compound	system	method	remark	E_c,int from the path's maximum slope, forward direction [MV/cm]	backward intrinsic coercive field (maximum-slope estimate from the switching path) [MV/cm]
vacancy-compensated Nd-doped Pca2₁ ZrO2, Nd on 6.25% of cation sites and vacancies on 1.56% of O sites	(111) thin film, in-plane biaxial strain +2%, one Zr30Nd2O63 quasirandom supercell, homogeneous ferroelectric switching along the Pbcm path in which O²⁻ penetrates the cation planes	DFT (LDA)	the same calculation in r2SCAN+rVV10 missed its lab check; real films switch at far lower fields	17.5	16.2